Calculated properties

Q: What does harmonic transition-state theory on optB88-vdW//rev-vdW-DF2 give for the dissociation step Si$_2$H$_6$(ad) → 2 SiH$_3$(ad) on Ru(0001) initially covered with 1.9 × 10¹⁴ acac per cm² (1.59 nm² cell, acac: acetylacetonate) (remark: the same calculation in rev-vdW-DF2 missed its lab check on clean surfaces' barriers; an adsorbate has partly split; it may split as it lands; the barrier may be too high, as the path starts above the reactants' lowest state; an earlier saddle may be higher)?
A: The log10 of the forward rate constant in s⁻¹ at 200 °C is 3.2, the log10 of the forward rate constant in s⁻¹ at 300 °C is 4.9 and the log10 of the forward rate constant in s⁻¹ at 400 °C is 6.0.

Q: What does harmonic transition-state theory on optB88-vdW//rev-vdW-DF2 give for the surface reaction CH$_3$CHCHCH$_2$_ads → CH$_2$CHCHCH$_2$_ads + H_ads on single-crystal Rh(100) (remark: the same calculation in rev-vdW-DF2 missed its lab check on barriers)?
A: The log10 of the forward rate constant in s⁻¹ at 200 °C is 9.3, the log10 of the forward rate constant in s⁻¹ at 300 °C is 9.8, the log10 of the forward rate constant in s⁻¹ at 400 °C is 10.2 and the log10 of the site-normalized backward rate constant in s⁻¹ at unit coverages, 300 °C is 6.1.

Q: What does harmonic transition-state theory on rev-vdW-DF2 give for the dissociation of adsorbed MoBr$_4$ into adsorbed MoBr$_3$ and Br on NH-precovered Mo(110) (10.7 NH per nm²) (1.12 nm² cell) (remark: this method missed its lab check on clean surfaces' barriers; an adsorbed state may be short-lived; may be too fast, as any rise to the separated fragments isn't counted)?
A: The log10 of the forward rate constant in s⁻¹ at 200 °C is 12.3, the log10 of the forward rate constant in s⁻¹ at 300 °C is 12.4 and the log10 of the forward rate constant in s⁻¹ at 400 °C is 12.4.

Task: estimate the harmonic transition-state theory on r2SCAN+rVV10//rev-vdW-DF2 result for the dissociation of adsorbed CH$_3$CH$_2$I into adsorbed C$_2$H$_5$ and I on CO-precovered Ir(111) (7.8 CO per nm²) (1.03 nm² cell) (remark: the same calculation in rev-vdW-DF2 missed its lab check on clean surfaces' barriers; the layer rearranges into a higher form than its reference, and a lower one may exist; the barrier may be too high, as the path starts above the reactants' lowest state; further bonds break past the saddle).
Answer: log10 of the forward rate constant in s⁻¹ at 200 °C 5.7, log10 of the forward rate constant in s⁻¹ at 300 °C 6.8, log10 of the forward rate constant in s⁻¹ at 400 °C 7.6 and log10 of the site-normalized backward rate constant in s⁻¹ at unit coverages, 300 °C -0.8